| formula | space group | case | theory | remark | result |
|---|---|---|---|---|---|
| In-Ga-O in the amorphous phase (In:Ga at. ratio 2:1) | - | In atom (bonded to 5 O and 1 H; to 6 O without the defect; 2.30 Å from the defect) at an O vacancy holding two H (charge +2; as one H on metal and a hydroxyl; the missing O was bonded to 2 In and 2 Ga; nearest metals Ga at 1.9 Å, In at 2.2 Å, In at 2.3 Å, Ga at 3.3 Å and Ga at 3.5 Å) | LAK on r²SCAN geometries | such values missed their lab check, which had only other elements; a learned potential made the glass | quadrupole coupling C_Q of ¹¹⁵In 364 MHz |
| Si₂Ge≡Si• centre near the interface of SiO2 on Si0.75Ge0.25(110) pseudomorphically strained to Si | - | 0.8 Å into the Si0.75Ge0.25 from interface 2, total charge +1, reaction: Si-H + H in a bond of the channel → bare Si + H2 | r²SCAN + harmonic transition-state theory | one path at one site in one model; the reactants have a lower arrangement; only H's modes are counted; no tunnelling; the same calculation in HSE06 missed its lab check | kinetic isotope effect on the forward rate, hydrogen over deuterium (at 125 °C) 2.2; kinetic isotope effect on the forward rate, hydrogen over deuterium (at 400 °C) 1.7 |
| SiH2Cl on IrSi(011) (axes b < a < c), Si termination, precovered with 5.1 F per nm² | - | supercell area of 1.57 nm² | rev-vdW-DF2 | this method missed its lab check on clean surfaces | formation energy (against SiH4(g), HCl(g) and H2(g)) -2.01 eV; change in adsorption energy from the clean surface (positive if weaker) 0.42 eV |
| polar orthorhombic HfO2 (space group 29) with cation-site Sr at 6.25% and compensating O vacancies on 3.12% of the O sublattice | - | epitaxially strained to the (111) plane of the polar phase at +2% biaxial strain, in its own lowest-energy orientation, single Hf30Sr2O62 SQS | r²SCAN+rVV10 | the best-oriented polar phase is strongly distorted | volume per cation site 34.14 Å³; mean in-plane stress (positive if tensile) 3.5 GPa |
| additional O atom in a-TaB2 | - | in one cell, at the highest saddle of the easiest endless path, with nearby atoms Ta 1.98, Ta 2.00, Ta 2.04, B 2.07, B 2.10 Å away, without zero-point energy | RPBE on rescaled r²SCAN geometries | not checked against measurements; a saddle's energy may be too low, if the glass itself settled; for H in metallic glasses such barriers are mostly above the measured ones; a learned potential made the glass | activation energy of permeation (per atom, from triplet O2 gas) 0.93 eV |
| gas-phase silylation Cu(acac)2 + SiHCl3 = Cu(SiCl3)(acac) + Hacac | - | Hacac: acetylacetone (enol), acac: acetylacetonate | ωB97X-D3(BJ) | - | Cu-O distance (reacting bond in the first reactant) 1.92 Å; Cu-O Mayer bond order (reacting bond in the first reactant) 1.16; Hirshfeld charge on the Cu in the first reactant 0.65 e; H-Si distance (reacting bond in the second reactant) 1.47 Å; H-Si Mayer bond order (reacting bond in the second reactant) 0.94 |
| Ni2Si | Pnma | vacancy-assisted iron migration, Ni sublattice, paired with V_Ni, lattice parameters b < a < c | RPBE on r²SCAN geometries | not checked against measurements; activation energies built on it missed their lab check | migration barrier (along [010]) 1.07 eV; upper bound on the migration barrier (within the (100) plane) 1.37 eV; upper bound on the migration barrier (in all three dimensions) 1.67 eV; top of the highest hop in which the guest moves (above the lowest guest-vacancy pair) 1.07 eV |
| elementary step SiH2Cl2* → SiH2Cl* + Cl* on the Si termination of NbSi2(10-12) at 16.9 nm⁻² Nb precoverage | - | supercell area of 1.53 nm² | rev-vdW-DF2 | this method missed its lab check on clean surfaces' barriers; the layer has a lower arrangement that the search missed; the surface itself rearranges; the layer is metastable; the clean surface's value is doubtful; further bonds break past the saddle | energy of the transition state less that on the clean surface, both relative to the gas -2.43 eV |
| an α-In2Se3-type monolayer of Al2O3 | - | relaxed from a polar start, fourfold metal below and sixfold above | r²SCAN+rVV10 | not checked against measurements; another form is lower than the polar one; the conduction edge is a shallow state that may depend on the vacuum's width | conduction band minimum relative to the vacuum above (at Γ) -5.935 eV |
| MoSi2 | I4/mmm | interstitial beryllium (Be_{i}) diffusion | r²SCAN | not checked against measurements; may not be converged with the cell's size | solution energy at the highest saddle (against bulk Be) 5.12 eV |
| V_C-H complex near the interface of SiO2 on polar 4H-SiC faces | - | d = 3.8 Å into 4H-SiC, interface 1: SiO2/Si-face 4H-SiC(0001) | TASK | one site in one model; shallow levels aren't counted; the passivant doesn't stay bonded at the defect | stable charge with the Fermi level at the VBM of 4H-SiC 3 e; stable charge with the Fermi level at the CBM of 4H-SiC -1 e |
| amorphous indium gallium zinc oxide with an atomic ratio of In:Ga:Zn = 1:1:4 | - | Ga atom (bonded to 4 O at 1.81 to 1.85 Å), quenched, defect-free, sample ID 6 | r²SCAN | such values missed their lab check; a learned potential made the glass | quadrupole coupling C_Q of ⁷¹Ga 14.7 MHz; field-gradient asymmetry η 0.27 |
| bare β-Si3N4 (0001) surface | - | surface Si atom (bonded to 3 N, and to O of the adsorbate; 0.3 Å below the adsorbate-free surface's top heavy atom; Si-N 1.70 to 1.78 Å, Si-adsorbate O 1.71 Å) beside intact adsorbed hexafluoroacetylacetone (enol), adsorbate coverage of 0.67 per nm² | r²SCAN on r²SCAN+rVV10 geometries | the surface is metastable, as it has a lower form; at best metastable, as a reacted form is lower | Bader charge of Si (ground state) 3.08 e; Bader charge of Si (with the core hole, counting its charge) 3.02 e |
| perovskite cell of 8 BaTiO3 units with co-substitution of 4 Ba by Sr and 4 Ti by Zr | - | SQS, no configurational averaging, zero stress, space group: P1 | r²SCAN+rVV10 | not checked against measurements | effective coordination number of Sr 10.4; largest displacement of Sr from its ideal site 0.22 Å; mean bond length of Ti 1.947 Å; shortest bond of Ti 1.821 Å; effective coordination number of Ti 5.2; largest displacement of Ti from its ideal site 0.20 Å |
| an NbOI2-type monolayer of NbOClI (Cl and I on alternate bridges, with the metals paired across Cl) | - | relaxed from a polar start | r²SCAN | not checked against measurements | lattice constant along the metal-oxygen chain axis 3.894 Å; lattice constant along the halogen-bridged axis 7.214 Å; thickness between its outer atomic planes 3.91 Å; metal dimerization (long minus short metal-metal distance across the halogen bridges) 1.327 Å; in-plane 2D polarization 138 pC/m; effective charge of a metal atom over its polar displacement 9.5 e |
| the reaction MoCp(CO)2(NO)* → MoCp(CO)2* + NO* on Mo(321) precovered with 6.6 CO per nm² | - | 1.67 nm² cell | rev-vdW-DF2 | the saddle has no imaginary mode on a rigid slab; the layer rearranges into a higher form than its reference, and a lower one may exist | Mo-N distance in the transition state (breaking bond) 3.19 Å; net Bader charge on the adsorbate in the transition state -3.48 e; zero-point correction to the forward barrier -0.04 eV |
| bare CoSi2(111), ending in a Si-Co-Si trilayer | - | N atom (bonded to H, N and C) of intact adsorbed benzotriazole, coverage 0.91 per nm² | r²SCAN+rVV10 | - | bond length N-H 1.01 Å; bond length N-N 1.34 Å; bond length N-C 1.37 Å; height above the adsorbate-free surface's top heavy atom 2.6 Å |
| gaseous SbO2 | - | name: antimony dioxide | G0W0@ωB97X-D3(BJ)//ωB97X-D3(BJ) | not checked against measurements | binding energy of occupied level 7 (counted from the highest, with levels of like energy grouped) 13.7 eV; binding energy of occupied level 8 (counted from the highest, with levels of like energy grouped) 14.9 eV; binding energy of occupied level 9 (counted from the highest, with levels of like energy grouped) 17.4 eV; binding energy of occupied level 10 (counted from the highest, with levels of like energy grouped) 28.0 eV; binding energy of occupied level 11 (counted from the highest, with levels of like energy grouped) 28.8 eV; binding energy of occupied level 12 (counted from the highest, with levels of like energy grouped) 30.7 eV |
| first transition state in the aqueous cleavage of the Si-N bond of Si(NH2)2-NH in the ring Si(NH2)2NH(SiH2NH)3 (a cluster model of silicon nitride) by water | - | 3 further explicit waters, in pure water, associative path; at this point: Si-O forms | B3LYP-D4/C-PCM | - | Si-N distance (bond to the leaving group) 1.745 Å; magnitude of the imaginary frequency 123 cm-1; Si-O distance (forming bond) 2.582 Å; angle between the forming bond and the bond to the leaving group 174 degrees |
| monoclinic HfO2 | P21/c | Nb on Hf's site next to interstitial O, charge -2, spin 1/2, about C1 symmetry, nucleus: Nb with 8 O at 2.03 to 2.37 Å, part of the defect and with the most spin | DD-PBE0 on HSE06 geometries | transition-metal guests' couplings missed their lab check; the orbital term is left out, and may be large | axial ⁹³Nb hyperfine coupling b (A∥ = a + 2b) 99.2 MHz |
| Ru(0001)/w-AlN(0001)/Ru(0001) junction in short circuit | - | 8 cation planes thick, hcp Ru strained to fit the film, abrupt single-domain model, with 1/3 N removed for each outermost cation at its top interface, polarized away from the top interface | PBEsol with a finer k-mesh on r²SCAN+rVV10 geometries | not checked against measurements; includes any change in the interface's reconstruction | energy change from the stoichiometric interface (relative to N2 at 0 K, uncorrected) 2.56 eV per N removed |
| plasma-free ALD of Rh metal on Rh(100) with the Rh(I) precursor CpRh(CO)2 and O3 | - | doses: 10 Pa for 2 s then 100 Pa for 10 s, with 5 s purges | a mean-field microkinetic model on rev-vdW-DF2 (worse than guessing on published processes) | this model missed its lab check; the precursor already loosens a ligand as it lands; the model has no sink for the precursor's carbon, so any that stays limits growth; no sign that the precursor is stable; saturation is unsure, as dense layers rebuild the surface; the precursor may go on decomposing, so the real window may end far lower; the film may be impure | highest temperature of the ALD window (scanned from 50 to 400 °C) 400 °C |
| rutile SnO2 | - | substitutional cobalt impurity at the tin site, most favourable atomic arrangement for each defect charge | DD-r²SCAN | not checked against measurements | relaxation volume (charge 0) -10.1 Å³ |
| the aqueous oxidation of the Si-Si bond of SiF3-SiH3 (a cluster model of silicon) by H2O2 with F⁻ | - | 3 further explicit waters, etchant at 1 mol/L, its parts already together, multistep oxidation | r²SCAN-D4/SMD//B3LYP-D4 | this method missed its lab check | Gibbs energy barrier at 25 °C (largest rise from the reactants or any minimum reached first) 34.5 kJ/mol; log10 of the Eyring rate per bond in s⁻¹ (25 °C, 1 mol/L of preassociated etchant) 6.7 |